Calculated properties

crystal & symmetry & method & result \\
\hline
SrEuH2I2 & P4mm, No. 99 & r2SCAN+rVV10 & occupation n_5d per Eu atom 1.4; occupation n_4f per Eu atom 7.0; band center ε_4f − E_VBM of occupied Eu states -0.07 eV; occupation n_1s per H atom 1.4; band center ε_1s − E_VBM of occupied H states -4.03 eV; occupation n_5p per I atom 5.5 \\
Ta4ZnGe & P4/mcc & r²SCAN & occupation n_5d per Ta atom 4.1; occupied Ta 5d band centre relative to E_F -2.20 eV; occupation n_3d per Zn atom 9.9; occupied Zn 3d band centre relative to E_F -7.54 eV; occupation n_4s per Ge atom 1.2; occupied Ge 4s band centre relative to E_F -10.10 eV \\
Ba2CdThS5 & Cmc21, No. 36 & r2SCAN+rVV10 & occupation n_5p per Ba atom 6.0; band center ε_5p − E_VBM of occupied Ba states -11.70 eV; occupation n_4d per Cd atom 10; band center ε_4d − E_VBM of occupied Cd states -7.38 eV; occupation n_6d per Th atom 2.3; occupation n_5f per Th atom 0.7 \\
Cs6ZnFeO5 & Cm, No. 8 & r2SCAN+U+rVV10 & occupation n_5p per Cs atom 5.9; band center ε_5p − E_VBM of occupied Cs states -8.88 eV; occupation n_3d per Zn atom 9.9; band center ε_3d − E_VBM of occupied Zn states -5.63 eV; occupation n_3d per Fe atom 6.1; band center ε_3d − E_VBM of occupied Fe states -3.25 eV \\
Y5Sn3P & P63/mcm, No. 193 & r²SCAN & occupation n_4d per Y atom 2.0; occupied Y 4d band centre relative to E_F -2.13 eV; occupation n_5s per Sn atom 1.4; occupied Sn 5s band centre relative to E_F -7.27 eV; occupation n_5p per Sn atom 3.2; occupied Sn 5p band centre relative to E_F -1.88 eV \\
La3Ru2In3 & C2/m, No. 12 & r²SCAN & occupation n_5d per La atom 2.2; occupied La 5d band centre relative to E_F -2.06 eV; occupation n_4f per La atom 0.2; occupied La 4f band centre relative to E_F -1.32 eV; occupation n_4d per Ru atom 7.4; occupied Ru 4d band centre relative to E_F -1.97 eV \\
MnPaBr6 & R-3, No. 148 & r2SCAN+U+rVV10 & occupation n_3d per Mn atom 5.2; band center ε_3d − E_VBM of occupied Mn states -4.95 eV; occupation n_6d per Pa atom 2.2; occupation n_5f per Pa atom 1.8; band center ε_5f − E_VBM of occupied Pa states -1.17 eV; occupation n_4p per Br atom 5.3 \\
Sc7Ir2S2 & Imm2, No. 44 & r²SCAN & occupation n_3d per Sc atom 1.8; occupied Sc 3d band centre relative to E_F -2.09 eV; occupation n_5d per Ir atom 8.1; occupied Ir 5d band centre relative to E_F -3.03 eV; occupation n_3p per S atom 4.8; occupied S 3p band centre relative to E_F -5.14 eV \\
Ba3GaAs & C2/m, No. 12 & r2SCAN+rVV10 & occupation n_5p per Ba atom 6.0; occupied Ba 5p band centre relative to E_F -14.21 eV; occupation n_4s per Ga atom 1.4; occupied Ga 4s band centre relative to E_F -5.56 eV; occupation n_4p per Ga atom 2.9; occupation n_4s per As atom 1.8 \\
BaNiRu2O8 & C2/m, No. 12 & r2SCAN+U & occupation n_2p per O atom 4.8; band center ε_2p − E_VBM of occupied O states -4.16 eV \\
Pd2CuZn8 & P-1, No. 2 & r²SCAN & occupation n_4d per Pd atom 9.6; occupied Pd 4d band centre relative to E_F -3.54 eV; occupation n_3d per Cu atom 9.8; occupied Cu 3d band centre relative to E_F -3.26 eV; occupation n_3d per Zn atom 10; occupied Zn 3d band centre relative to E_F -7.81 eV \\
Zr3Rh & P4/mmm, No. 123 & r²SCAN & occupation n_4d per Zr atom 3.0; occupied Zr 4d band centre relative to E_F -1.64 eV; occupation n_4d per Rh atom 8.3; occupied Rh 4d band centre relative to E_F -3.00 eV \\
Y4GaTe2Se & P2/m, No. 10 & r2SCAN+rVV10 & occupation n_5s per Te atom 1.6; occupied Te 5s band centre relative to E_F -12.45 eV; occupation n_5p per Te atom 4.5; occupied Te 5p band centre relative to E_F -4.07 eV; occupation n_4p per Se atom 4.6; occupied Se 4p band centre relative to E_F -4.87 eV \\
Ca3In3Al & C2/m, No. 12 & r²SCAN & occupation n_5s per In atom 1.3; occupied In 5s band centre relative to E_F -5.47 eV; occupation n_5p per In atom 2.8; occupied In 5p band centre relative to E_F -1.82 eV; occupation n_3p per Al atom 2.5; occupied Al 3p band centre relative to E_F -2.64 eV \\
YCr2MoO6 & R3, No. 146 & r2SCAN+U & occupation n_2p per O atom 5.0; band center ε_2p − E_VBM of occupied O states -3.79 eV \\
Sr8AuN2 & C2/m, No. 12 & r2SCAN+rVV10 & occupation n_5d per Au atom 9.9; occupied Au 5d band centre relative to E_F -4.97 eV; occupation n_2p per N atom 4.8; occupied N 2p band centre relative to E_F -2.03 eV \\